Calculated properties

r2SCAN meta-GGA run on gallium(III) arsenide, complex of an O dopant on an As site and antisite Ga on the As sublattice, charge -1 (remark: such values missed their lab check; one k-point can split like atoms by about 0.3 eV) finished: initial-state As 3d binding-energy shift from the perfect crystal (mean over 2 atoms 4.3 Å from the defect's centre) = -0.09 eV, initial-state As 3d binding-energy shift from the perfect crystal (mean over 2 atoms 5.0 Å from the defect's centre) = -0.13 eV, initial-state As 3d binding-energy shift from the perfect crystal (mean over 2 atoms 5.1 Å from the defect's centre) = -0.04 eV, initial-state As 3d binding-energy shift from the perfect crystal (one atom 5.3 Å from the defect's centre) = -0.36 eV, initial-state As 3d binding-energy shift from the perfect crystal (one atom 5.8 Å from the defect's centre) = -0.10 eV